Simulation summary

Task: estimate the r²SCAN result for the N-doped Σ3(110) twist grain boundary in bcc tungsten (one solute atom per 0.85 nm²) (remark: not checked against measurements).
Answer: free-surface segregation energy of an interstitial solute in bulk tungsten (W), solute at its post-cleavage position without relocation (negative if favourable) -3.48 eV

Task: estimate the r²SCAN result for interstitial B in Ni2Si in Pnma (another low site, B next to 6 Ni and 3 Si, 1.30 Å from the nearest ideal Si site).
Answer: QTAIM atomic charge q(B) -0.84 e and Bader atomic volume of boron 8.2 Å³

Q: What does DD-r2SCAN give for Fe on Ti's site in anatase TiO2 in I41/amd (net spin 3 μB at charge +1 and 4 μB at charge 0) (remark: the same atoms are lower as another defect; the host itself traps this carrier about as well)?
A: The (+/0) thermodynamic transition level above the valence band edge is 1.05 eV and the (+/0) thermodynamic transition level below the conduction band edge is 2.92 eV.

Q: What does r2SCAN on HSE06 geometries give for Ge_La in A-La2O3 (charge -2, spin 1/2, about C1 symmetry, nucleus: La with 7 O at 2.34 to 2.81 Å, 3.89 Å from the atom with the most spin) (remark: this charge is never the stable one; the isotropic part lacks core polarization)?
A: The ¹³⁹La Fermi contact hyperfine coupling is 17.4 MHz and the anisotropic ¹³⁹La hyperfine coupling constant b (A∥ = a + 2b) is 1.89 MHz.

Q: What does ωB97M-V/SMD//B3LYP-D4 give for the intermediate minimum along the reaction coordinate for Zr–O scission by H3PO4 in the water-solvated ZrO2 model cluster Zr(OH)3-OZr(OH)3 (6 further explicit waters, etchant at 1 mol/L, a path on which the metal first binds the new group; at this point: with the bond whole and a new group other than water on the metal)?
A: The Wiberg index of the scissile Zr–O bond to the leaving group is 0.46, the partial charge on the central Zr from IAO population analysis is 1.75 e and the IAO charge on the leaving O is -0.83 e.

Q: What does r2SCAN on r2SCAN+rVV10 geometries give for a C atom (bonded to H, N and C; one of 2 alike) of intact adsorbed pyridine on hydroxylated α-Al2O3(0001) (5.1 terminal OH/nm², 5.1 bridging OH/nm²) (coverage 0.73 per nm²) (remark: a bond of the surface opens)?
A: The ground-state Bader charge of C is 0.44 e, the Bader charge on core-ionised C, counting the hole's positive charge is -0.70 e and the screening electrons gained by the adsorbate with the core hole (Bader count, which overstates charge transfer) is 0.13.

Q: What does harmonic transition-state theory on r2SCAN+rVV10//rev-vdW-DF2 give for HCOOH(ads) → HCOO(ads) + H(ads) on Ru(10-15) at a CO precoverage of 8.9 nm⁻² (1.35 nm² cell) (remark: the same calculation in rev-vdW-DF2 missed its lab check on clean surfaces' barriers; the search may have missed a lower arrangement of the layer; any barrier to entering the layer is left out)?
A: The log10 of the reactive sticking coefficient at 300 °C, neglecting site blocking by the layer is 0.0.

Q: What does HSE06 on r2SCAN geometries give for a Ga atom (bonded to 4 O; 3.15 Å from the defect) at an O vacancy with one H 4.2 Å away (charge -1; as H on metal; the missing O was bonded to 2 In and 2 Ga; the metals nearest to the vacant site are In at 1.6 Å, Zn at 1.8 Å, Ga at 1.9 Å, Ga at 3.1 Å and Ga at 3.6 Å) in amorphous oxide with a metal composition of In:Ga:Zn = 2:3:1 (remark: such values missed their lab check; a learned potential made the glass; it may ionize in a larger cell; metals trap two of the electrons, and in HSE06 such forms are almost never as stable as charge +1)?
A: The C_Q (e²qQ/h) of ⁷¹Ga is -23.4 MHz.

Q: What does HSE06-D3//r2SCAN+rVV10 give for O3 adsorbed on GaAs(110) carrying a single OH on every top-layer Ga and a single H on every top-layer As (coverage 0.74 per nm², reacted: O3H (with H from the surface, on As)) (remark: not checked against measurements; the surface is metastable, as it has a lower form; other products may be lower)?
A: The reaction energy for chemisorption from the gas, with reaction at the surface (negative = exothermic) is -2.22 eV.

Q: What does PBEsol give for the band of the bend of OH bonded to Ga and In (the lower in wavenumber of 2 such; one mode per cell) at the reacting site after the step O-H* + SiH3(NiPr2) → O-SiH3* + HNiPr2 on amorphous InGaZnO4 with 6.9 OH per nm² (1.2 nm² cell) (remark: not checked against measurements; one small patch, and a learned potential made the glass; the product may have lower forms; less sure, as it couples to atoms that were held; rough, from few k-points)?
A: The integrated IR absorption intensity per cell, summed over both in-plane polarisations is 16 km/mol.

Task: estimate the ωB97X-D3(BJ) result for the saddle point for the gas-phase In(CH3O)(CH3)2 + CH3OH → In(CH3O)2(CH3) + CH4 protonolysis reaction (singlet path).
Answer: length of the breaking In–C bond 2.40 angstrom, In-C Mayer bond order (breaking bond) 0.54, length of the breaking H–O bond 1.24 angstrom, H-O Mayer bond order (breaking bond) 0.42, forming In–O bond length 2.17 angstrom and MBO(In···O) for the bond being formed 0.45

Task: estimate the r2SCAN+rVV10 result for a supported Nb6 cluster on low-cristobalite SiO2(101) covered with OSiMe3 at 2.4 groups/nm² and OH at 2.4 groups/nm² (unreacted with the surface) (remark: this method missed its lab check; may include a change of the surface itself; an atom lies within the surface; rests on an intact structure that is metastable against reacting with the surface; the flat form isn't level).
Answer: heaped or upright form energy, taken relative to the flat-lying form -3.25 eV